Calculated properties

According to r2SCAN meta-GGA, Al<sub>3</sub>AsSb<sub>2</sub> in Imm2 (at 4.5 GPa) has a lattice constant a of 4.165 Å, a lattice constant b of 12.49 Å, a lattice constant c of 5.878 Å, a density of 4.337 g/cm³, a mean distance to the nearest neighbour of 2.485 Å and a shortest distance from As to its first shell of neighbours of 2.418 Å.
According to optPBE-vdW, the barium oxide Ba<sub>2</sub>O in P4/nmm has a lowest optical phonon at the zone centre (negative if imaginary) of 50.33 cm⁻¹.